## AlPSiS (P3m1)
r2SCAN+D3(BJ) results
formation energy: -0.6 eV per atom

## Al2InSc2N5 (R-3m)
DFT-r2SCAN results
formation energy: -1.4 eV per atom